Computed values

Compound, Symmetry, System, Functional, Result
Ni3GaTe2, P63/mmc, "sheet, 4 layers", r2SCAN+rVV10, calculated band-gap energy 0.00 eV
Ag₃Al₃Cu₂, R3m, "Hg_Al defect (next to 9 Al and 3 Cu), 1 in 12", SevenNet-0 (machine-learned potential), energy of substitution 0.78 eV